Simulation summary

Task: estimate the r²SCAN result for orthorhombic In2RhIr in Pmmm.
Answer: formation energy from the elements -0.33 eV/atom

Q: What does HSE06+D3(BJ) give for monoclinic BiSeCl (bismuth selenochloride) in P2_1/m (remark: without LO-TO splitting)?
A: The highest phonon wavenumber at q = 0 (without LO–TO splitting) is 195 cm⁻¹.

Task: estimate the LDA result for Hf3Pt3Ge2C in I-4m2.
Answer: volume 17.7 Å3/atom

Q: What does HSE12s give for cubic Rh3ZrB in Pm-3m (remark: without LO-TO splitting)?
A: The highest phonon wavenumber at q = 0 (without LO–TO splitting) is 545 cm⁻¹.

Q: What does HSE06 give for SrCa5Ga4As8 in C2?
A: The mean bond length at the Ca site for 4-fold coordination is 3.017 angstrom and the mean bond length at the Sr site for 4-fold coordination is 3.042 angstrom.

Q: What does HSE06 give for SrCu in R-3m (-1% uniaxial strain along [0001])?
A: The calculated energy band gap is 0.00 eV.

Q: What does r²SCAN give for B20 rhodium silicide in P2_13?
A: The longitudinal sound velocity vl (polycrystalline) is 6.638 km/s, the speed of sound (shear waves, polycrystal) is 3.354 km/s and the Debye characteristic temperature from elastic data is 477.8 K.

Task: estimate the r²SCAN result for tetragonal Mg2NF in I4_1/amd (20 GPa).
Answer: frequency of the lowest Γ-point optical mode (negative values denote imaginary frequencies) 125.9 cm⁻¹, average lattice thermal conductivity at room temperature 24.89 W m-1 K-1, lattice thermal conductivity κ⊥ (normal to c) at room temperature 29.89 W m-1 K-1, c-axis lattice thermal conductivity at room temperature 14.90 W m-1 K-1 and κl,avg (300 K, no isotope scattering) 25.81 W m-1 K-1

Q: What does r2SCAN+SOC give for Ca2Zn2In in Immm?
A: The calculated energy band gap is 0.00 eV.

Task: estimate the r²SCAN result for rhombohedral SrTeO4 (strontium tellurate) in R-3m.
Answer: CBM effective mass 0.45 m0

Task: estimate the r²SCAN result for scheelite-type calcium molybdate in I4_1/a (biaxially strained by -2% in the (001) plane).
Answer: cell parameter a 5.122 angstrom, c lattice constant 11.57 angstrom, mass density 4.379 g cm⁻³, mean nearest-neighbour distance 1.878 angstrom, shortest Ca nearest-neighbour distance 2.405 angstrom and largest Ca–ligand distance in the first coordination shell 2.452 angstrom
In the lab, unstrained CaMoO4 (scheelite, I41/a) shows a = 5.226, c = 11.43 Å (298 K, X-ray diffraction). In the lab, unstrained CaMoO4 (tetragonal, I41/a) shows a density of 4.35 g/cm³ (298 K).

Task: estimate the HSE06 result for orthorhombic SnNi4Y in Cmmm.
Answer: frequency of the lowest Γ-point optical mode (negative values denote imaginary frequencies) 80.80 cm⁻¹